Calculated properties

SnSi5C6 (space group Pmm2) / PET-OMAD-S (machine-learned potential) / elastic Debye temperature: 882.1 K
Ga3In2P4Sb (space group Imm2) / DFT-PBEsol / elastic Debye temperature: 318.8 K
Mo5Nb (space group Cmmm) / HSE03 / elastic Debye temperature: 475.6 K
Y2InScN4 (space group C2/m) / DFT-PBEsol / elastic Debye temperature: 584.1 K
SnZn2GeN4 (space group I-4) / DFT-HSE06 / elastic Debye temperature: 528.9 K
Zn4W2Ti5Sc (space group I4/mmm) / PET-OMat-S (machine-learned potential) / elastic Debye temperature: 325.3 K
NiMo (space group P4/mmm) / DFT-PBEsol / elastic Debye temperature: 440.8 K
Ru2GeGa (space group P4/mmm) / DFT-PBEsol / elastic Debye temperature: 396.4 K
CdCaO2 (space group R-3m) / DFT-PBEsol / elastic Debye temperature: 437.1 K
Ba3OSe2 (space group P-3m1) / DFT-PBEsol / elastic Debye temperature: 194.2 K
CuNiTa (space group P-6m2) / DFT-HSE06 / elastic Debye temperature: 329.9 K
SnRb2H6 (space group P-3m1) / DFT-PBEsol / elastic Debye temperature: 248.9 K
SrSi4O9 (space group P-6c2) / DFT-PBEsol / elastic Debye temperature: 667.9 K
InGaAsSb (space group Pmm2) / DFT-PBEsol / elastic Debye temperature: 239.9 K
AlAuS2 (space group R-3m) / DFT-PBEsol / elastic Debye temperature: 276.0 K
Sc2PO (space group R-3m) / DFT-PBEsol / elastic Debye temperature: 604.6 K